DFT results

r²SCAN run on Al₂CuNi₃ (P3̄m1) finished: shear modulus = 45 GPa, Young's modulus = 124 GPa